Simulation summary

- Na₂TiO₃ (C2/c): DFT (r2SCAN) net magnetization 0.00 μB per atom
- HSi₂O₃Br (R3): rev-vdW-DF2 net magnetization 0.00 μB per atom
- EuHfO₃ (R-3c): DFT (PBE) net magnetization 0.00 μB per atom
- Tm₄MgS₇ (Cm): DFT (r2SCAN) (remark: 4f moments left out) net magnetization 0.00 μB per atom
- Pb₂PtBr₆ (P2₁/c): r2SCAN+rVV10 net magnetization 0.00 μB per atom
- CaLa₂MgAl₂ (Cmmm): DFT (r2SCAN) net magnetization 0.00 μB per atom
- AgMoF₈ (P2₁): r2SCAN+U net magnetization 0.00 μB per atom
- AcMnSi (P4/nmm): DFT (r2SCAN) net magnetization 0.00 μB per atom
- NiWN₂ (P-6m2): DFT (PBE) net magnetization 0.00 μB per atom
- Cs4CoSiO6 (Amm2): r2SCAN+U net magnetization 0.00 μB per atom
- RbCuCoF7 (P-1): r2SCAN+U net magnetization 0.20 μB per atom
- β-BiI (C2/m): r2SCAN+rVV10 net magnetization 0.00 μB per atom
- MgZnGe (P4/nmm): DFT (PBE) net magnetization 0.00 μB per atom
- NiCr(PO₄)₂ (C2/m): DFT (r2SCAN) net magnetization 0.00 μB per atom
- NiAs-type NiBi (P63/mmc): DFT (r2SCAN) net magnetization 0.00 μB per atom
- GdBiCo2O6 (Pmc21): DFT (r2SCAN) net magnetization 0.70 μB per atom